{"compound": "clean Rh(111) surface", "system": "surface Rh atom (bonded to H and 9 Rh, and to C of the adsorbate; 0.1 Å above the adsorbate-free surface's top heavy atom) beside the adsorbed product of the step NMe2* → MeN=CH2* + H* (earlier: NMe2 is adsorbed alone), adsorption density 1.01 nm⁻²", "method": "r²SCAN on r²SCAN+rVV10 geometries", "remark": "the product may have lower forms", "net Bader charge of the rhodium atom in the ground state [e]": 0.11, "net Bader charge of the core-ionized rhodium atom, core-hole charge included [e]": -0.03}